* ferroelectric LiNbO₃, Rh dopant on a Li site (Rh(Li)): DFT (r2SCAN) nearest-neighbour Rh–O distance, charge state +5 1.89 angstrom, Rh off-site displacement, q = +5 0.18 angstrom, nearest-neighbour Rh–O distance, charge state +4 1.91 angstrom, Rh off-site displacement, q = +4 0.18 angstrom, nearest-neighbour Rh–O distance, charge state +3 1.95 angstrom, Rh off-site displacement, q = +3 0.20 angstrom
* zircon-type ZrSiO₄, Rh dopant on a Si site (Rh(Si)): DD-RSH-CAM nearest-neighbour Rh–O distance, charge state +2 1.74 angstrom, Rh off-site displacement, q = +2 0.42 angstrom, nearest-neighbour Rh–O distance, charge state +1 1.77 angstrom, Rh off-site displacement, q = +1 0.00 angstrom, nearest-neighbour Rh–O distance, charge state 0 1.83 angstrom, Rh off-site displacement, q = 0 0.01 angstrom
* α-TeO₂ in P4₁2₁2, No. 92, Rh dopant on a Te site (Rh(Te)): DFT (r2SCAN) nearest-neighbour Rh–O distance, charge state -5 2.07 angstrom, Rh off-site displacement, q = -5 0.80 angstrom
* trigonal YOF, Rh dopant on an Y site (Rh(Y)): DFT (r2SCAN) nearest-neighbour Rh–O distance, charge state -4 2.06 angstrom, Rh off-site displacement, q = -4 1.20 angstrom